Computed values

Crystal & Space group & Case & Method & Remark & Net magnetic moment [μB per atom] \\
\hline
scheelite CeNbO4 & - & - & hybrid DFT (HSE06) & - & 0.17 \\
tetragonal Ir2Co3 & #139 & (110) surface, slab thickness = 3.7 Å & DFT (PBEsol) & - & 1.06 \\
L12 FePd3 & Pm-3m & (311) surface, 6.9 Å film & DFT (PBEsol) & - & 1.06 \\
hexagonal MnBr2 & #186 & - & hybrid DFT (HSE06) & - & 1.67 \\
ScVFe2 & P4/mmm & (110) surface, 6.2 Å film & DFT (PBEsol) & doubtful & 0.26 \\
Zr2CoNiGe2 & P-4m2 & - & DFT (r2SCAN) & - & 0.23 \\
FePd6Zn5 & C2/m & - & PBEsol+SOC & - & 0.29 \\
tetragonal Zr3Fe & #123 & - & hybrid DFT (HSE06) & - & 0.15 \\
tetragonal VOF & #92 & (100) surface, slab thickness = 9.2 Å & DFT (r2SCAN) & - & 0.67 \\
ZnCo3Te4O12 & P-1 & - & N12 & not the ground state & 0.45 \\
SrNiF4 & - & slab model of the (010) surface, thickness t ≈ 7 Å (ordered-cell indices), H substitution at the outermost F sites & vdW-DF-cx & - & 0.33 \\
monoclinic Fe2PdMn2Co4 & #12 & - & hybrid DFT (HSE06) & - & 2.36 \\
rhombohedral MgMn2F6 & #148 & (10-11) surface, slab thickness = 9.2 Å & hybrid DFT (HSE06) & - & 1.11 \\
hexagonal TaCo3 & #194 & (0001) surface, slab thickness = 8.2 Å & hybrid DFT (HSE06) & - & 0.59 \\
monoclinic Y4Ni2Si3Ge & #8 & - & WC & - & 0.00 \\
Sc2AsSe & - & slab model of the (11-20) surface, thickness ≈ 10 Å, indexed as {110} in the underlying cubic cell, Sm substituted for the outermost Sc & DFT (PBEsol) & - & 1.18 \\